Simulation summary

With r²SCAN, we obtain for Al2PAs [P-4m2] (+2.4% uniaxial strain along [001], other dimensions held) a ΔE vs. the undeformed cell of 4.879 meV per atom and a σ_uniaxial (tensile > 0) of 3.004 GPa.

With SevenNet-0 (machine-learned potential), we obtain for Zn3CoN [P4/mmm] (+1% uniaxial strain along [001]) a ΔE vs. the undeformed cell of 0.621 meV per atom and a σ_uniaxial (tensile > 0) of 1.631 GPa.

Calculations on AgGaGeSe4 [I-4] (+1.2% uniaxial strain along [100]) with r2SCAN+D3(BJ)-ATM yield a ΔE vs. the undeformed cell of 0.375 meV per atom and a σ_uniaxial (tensile > 0) of 0.403 GPa.

With GFN1-xTB (tight binding), we obtain for ZrS3 (zirconium trisulfide) [P21/m] (-1.2% biaxial strain in the (001) plane) (remark: doubtful: it relaxed to a cell whose proportions differ from the given one's by over 8%) a ΔE vs. the undeformed cell of 2.027 meV per atom and an average in-plane stress (tensile positive) of -1.459 GPa.

With TM, we obtain for rock-salt cadmium(II) sulfide [Fm-3m] (+1% biaxial strain in the (111) plane) a ΔE vs. the undeformed cell of 1.294 meV per atom and an average in-plane stress (tensile positive) of 1.220 GPa.

Calculations on TiMnRhGe [F-43m] (-1.6% biaxial strain in the (001) plane) with r²SCAN yield a ΔE vs. the undeformed cell of 8.823 meV per atom and an average in-plane stress (tensile positive) of -6.839 GPa.

Calculations on CdHg3O4 [Pm] (+2% biaxial strain in the (010) plane, other dimensions held) with rVV10 yield a ΔE vs. the undeformed cell of 6.600 meV per atom and an average in-plane stress (tensile positive) of 3.030 GPa.

With GGA-PBEsol, we obtain for Cd2Be2S3Se [R3m] (-1.5% uniaxial strain along [1-100], other dimensions held) a ΔE vs. the undeformed cell of 1.409 meV per atom and a σ_uniaxial (tensile > 0) of -1.530 GPa.

Calculations on Ba2InPO6 [Fm-3m] (+0.75% biaxial strain in the (001) plane) with PET-OMat-S (machine-learned potential) yield a ΔE vs. the undeformed cell of 1.059 meV per atom and an average in-plane stress (tensile positive) of 1.730 GPa.

Calculations on K3VO4 (tripotassium vanadate) [I-42m] (-1% biaxial strain in the (001) plane) with LDA yield a ΔE vs. the undeformed cell of 0.453 meV per atom and an average in-plane stress (tensile positive) of -0.403 GPa.

Calculations on VIr2Rh [P4/mmm] (+1% biaxial strain in the (110) plane) with PET-OMAD-S (machine-learned potential) yield a ΔE vs. the undeformed cell of 5.461 meV per atom and an average in-plane stress (tensile positive) of 6.427 GPa.

With vdW-DF2, we obtain for ZrSe2I2 [C2/m] (+2% biaxial strain in the (001) plane) a ΔE vs. the undeformed cell of 4.805 meV per atom and an average in-plane stress (tensile positive) of 1.060 GPa.

Calculations on YScInN3 [I4mm] (+1.6% biaxial strain in the (001) plane) with LDA yield a ΔE vs. the undeformed cell of 6.372 meV per atom and an average in-plane stress (tensile positive) of 4.920 GPa.

With r2SCAN+D3(BJ)-ATM, we obtain for SrCdBiF [P4/nmm] (-1% uniaxial strain along [110]) a ΔE vs. the undeformed cell of 0.348 meV per atom and a σ_uniaxial (tensile > 0) of -0.462 GPa.

Calculations on wurtzite BP [P63mc] (+1.5% biaxial strain in the (10-10) plane) with PET-OMAD-S+D3(BJ) (machine-learned potential) yield a ΔE vs. the undeformed cell of 6.635 meV per atom and an average in-plane stress (tensile positive) of 6.058 GPa.

Calculations on CdBe7S5Se3 [P3m1] (+1.5% biaxial strain in the (0001) plane) with SevenNet-0 (machine-learned potential) yield a ΔE vs. the undeformed cell of 3.161 meV per atom and an average in-plane stress (tensile positive) of 1.969 GPa.

Calculations on ordered W0.5Mo0.5S2 [P-6m2] (-1% uniaxial strain along [11-20]) with rev-vdW-DF2 yield a ΔE vs. the undeformed cell of 1.269 meV per atom and a σ_uniaxial (tensile > 0) of -2.267 GPa.

With r²SCAN, we obtain for chalcopyrite CuInS2 [I-42d] (+2% biaxial strain in the (001) plane) a ΔE vs. the undeformed cell of 3.691 meV per atom and an average in-plane stress (tensile positive) of 1.380 GPa.

Calculations on InGaO3 [R3c] (+1.5% biaxial strain in the (0001) plane, other dimensions held) with r²SCAN yield a ΔE vs. the undeformed cell of 7.625 meV per atom and an average in-plane stress (tensile positive) of 7.161 GPa.

Calculations on Cu5Ga [Cmmm] (-1% biaxial strain in the (001) plane) with PET-OMat-S (machine-learned potential) yield a ΔE vs. the undeformed cell of 0.879 meV per atom and an average in-plane stress (tensile positive) of -1.177 GPa.

Calculations on ordered In0.5Al0.5P0.25As0.75 [P-4m2] (+2% biaxial strain in the (110) plane) with r²SCAN yield a ΔE vs. the undeformed cell of 6.065 meV per atom and an average in-plane stress (tensile positive) of 1.911 GPa.

Calculations on GaAlBiSb [Cc] (+4.5% shear strain between [001] and [010]) with SOGGA yield a ΔE vs. the undeformed cell of 5.191 meV per atom and a shearing stress of 1.250 GPa.

Calculations on orthorhombic copper germanide (+3% biaxial strain in the (010) plane) with GGA-PBEsol (remark: doubtful) yield a ΔE vs. the undeformed cell of 12.44 meV per atom.

Calculations on Zn2Ge2P2SbAs [P1] (+2.4% biaxial strain in the (001) plane, other dimensions held) with MACE-MPA-0+D3(BJ) (machine-learned potential) yield a ΔE vs. the undeformed cell of 12.30 meV per atom and an average in-plane stress (tensile positive) of 3.474 GPa.